When V_O near the interface of orthorhombic HfO$_2$ with its (100) face on amorphous Al$_2$O$_3$ (4.6 Å from interface 2 on the orthorhombic HfO$_2$ side, site coordinated by 3 Hf) is calculated with HSE06 hybrid DFT (remark: one site in one model), the total spin magnetic moment (q = 0) is 0.00 μ_B and the smallest Hf-Hf interatomic distance across the vacant site (charge state 0) is 3.43 Å.

When one impact of a neutral 25 eV Ar atom on F-bearing amorphous Al$_2$O$_3$, rearranged (perpendicular impact on a slab at 0 K, lateral offsets of 1.32 Å from F lying 0.7 Å above the uppermost host atom and 1.45 Å from Al lying 0.5 Å below it, depth positive below that atom) is calculated with r²SCAN molecular dynamics (remark: one trajectory, not a mean; a learned potential made the glass), the instantaneous slab kinetic energy (t = 194.5 fs) is 7.08 eV.

We ran r2SCAN meta-GGA on an O vacancy near the interface of Al2O3 on As-terminated In0.5Ga0.5As(001) (1.3 Å into the amorphous Al2O3 from interface 2, the lower As-terminated (001) face of In0.5Ga0.5As against Al2O3, at a site bonded to 3 Al) (remark: one site in one model; shallow levels aren't counted; includes a wider rearrangement of the stack; a lower structure may be missing) and found that its lowest-energy charge state with the Fermi level at the In$_{0.5}$Ga$_{0.5}$As valence band edge is 2 e and its stable charge state at the CBM of In$_{0.5}$Ga$_{0.5}$As is 0.00 e.

When $\mathrm{B_{N}}$–$\mathrm{Si_{B}}$ in h-boron nitride (space group No. 194) (at the measured lattice, charge 0, spin 1/2, about Cs symmetry, nucleus: Si with 2 N at 1.66 Å and 1 B at 1.76 Å, part of the defect, 1.76 Å from the atom with the most spin) is calculated with DD-PBE0 on HSE06 geometries, the local spin population from Voronoi analysis is 0.119 electrons.

We ran r²SCAN ΔSCF on $\mathrm{Ca_{Al}}$–$\mathrm{Ti_{Al}}$ in aluminum nitride (charge 0, atom: N with 1 Ti at 1.85 Å, 2 Al at 1.87 Å and 1 Ca at 2.23 Å, 1.9 Å from the defect) (remark: such values missed their lab check) and found that its binding-energy shift of the N 1s photoemission peak from its position in the defect-free material is -0.29 eV, its initial-state component of the nitrogen 1s XPS chemical shift, referenced to the defect-free host is 0.11 eV and its core-hole screening component of the nitrogen 1s XPS chemical shift vs. the defect-free crystal is -0.40 eV.

We ran r²SCAN+rVV10//rev-vdW-DF2 on SiCl/Si-terminated Mo$_3$Si(110) with an F precoverage of 14.8 nm⁻² (surface cell area 1.35 nm²) (remark: the same calculation in rev-vdW-DF2 missed its lab check on clean surfaces; the surface itself rearranges; the layer rearranges into a higher form than its reference, and a lower one may exist; the layer has a lower arrangement that the search missed; may include a further rebuilding of the surface; the clean surface was searched harder than the layer) and found that its change in adsorption energy relative to the clean surface (positive = weaker binding) is 0.85 eV.

We ran DFT (PBEsol) on antipolar orthorhombic (Pbca) HfO2 with In on 6.25% of the cation sites and compensating vacancies on 1.56% of the O sites (clamped to the polar phase's (001) plane at +2% biaxial strain, in its own lowest orientation, one quasi-random Hf30In2O63 cell) (remark: not checked against measurements) and found that its shortest pseudocubic lattice parameter is 4.929 Å, its middle pseudocubic lattice parameter is 5.129 Å and its longest pseudocubic lattice parameter is 5.335 Å.

When SiH$_2$I$_2$ + HBr → SiHBrI$_2$ + H$_2$ (gas-phase protonolysis) is calculated with CCSD(T)//ωB97X-D3(BJ), the enthalpy change of the reaction at 298 K is -71.5 kJ/mol.